With PBE+U, we obtain for Mn3LiO4 in C2/m an average volume per atom of 10.5 Å3/atom.
With DFT-LDA, we obtain for a sheet of BN (remark: without LO-TO splitting) a top zone-centre optical mode of 1389 cm⁻¹.
With r2SCAN meta-GGA, we obtain for Mn2Ca3O7 in Cmcm (uniaxial [001] strain of -3.6%) an electron effective mass of 0.59 mₑ.
Calculations on InScAl2N4 in P3m1 with PET-MAD-S 1.6 (machine-learned potential) yield a wavenumber of the lowest-lying optical phonon at the Brillouin zone centre (negative if imaginary) of 88.51 cm⁻¹.